Calculated properties

At the HSE06 level, Cl on O's site in amorphous In-Ga-Zn oxide (In:Ga:Zn = 5:1:3) (mean over sites) (remark: a learned potential made the glass; not checked against measurements; the sites that gave a value needn't be typical) shows a reaction energy of filling the O vacancy (negative if favourable) (from ½Cl2, charge +2 when empty and +1 when filled, Fermi level at the conduction band minimum) of -1.04 eV. At the HISS level, substitutional Cl on the O site in amorphous Ga-Zn-O (Ga:Zn = 5:1) (in place of an O atom that had three Ga nearest neighbors at 1.79, 1.88 and 1.91 Å) (remark: a learned potential made the glass; not checked against measurements; one site in one model) shows a reaction energy of filling the O vacancy (negative if favourable) (from ½Cl2, charge 0 when empty and +1 when filled, Fermi level at the conduction band minimum) of 0.43 eV.